At the RPBE level, Mn substituting for Al at the Σ3 (112)[1-10] symmetric tilt grain boundary in L12 Al3Sc (one solute atom per 1.64 nm²) (remark: not checked against measurements) shows an impurity segregation energy at the most favourable site with respect to a substitutional lattice site in bulk Al3Sc (negative = exothermic) of 0.04 eV.